Computed values

Calculations on the (Al_Hf + Sc_Hf) complex in ordered Hf0.5Zr0.5O2 (space group No. 7) (polar orthorhombic phase, Hf and Zr in alternate (001) planes, charge -1, spin 1/2, about C1 symmetry, nucleus: Al with 6 O at 1.91 to 2.01 Å, part of the defect, 1.91 Å from the atom with the most spin) with PBEsol on HSE06 geometries (remark: this charge is never the stable one) yield an aluminum-27 nuclear quadrupole coupling eQV_zz/h of -4.16 MHz and a local spin population from Voronoi analysis of -0.007 electrons.